Simulation summary

compound, symmetry, theory, result
TmSeF, No. 62, r²SCAN, electron DOS mass m_de 4.5 mₑ; effective conduction band density of states (300 K) 2.4e+20 per cm³; gap to the next-higher conduction band 0.00 eV; effective mass of a hole (m*_h) 0.74 mₑ; valence band DOS mass 0.99 mₑ; effective density of states for holes at T = 300 K 2.5e+19 per cm³
Hf2Rh3In, P-3m1, r²SCAN, D(E_F) 0.75 per eV per atom
Ag2CoCr2S6, C2/m, r²SCAN, mean atomic volume 19.4 Å3/atom
FeRhIr4, No. 47, r²SCAN, interband part of Im ε(ω) at a photon energy of 0.5 eV 185; interband part of Im ε(ω) at a photon energy of 0.75 eV 122; interband part of Im ε(ω) at a photon energy of 1 eV 90; interband part of Im ε(ω) at a photon energy of 1.25 eV 69; interband part of Im ε(ω) at a photon energy of 1.5 eV 55; interband part of Im ε(ω) at a photon energy of 2 eV 40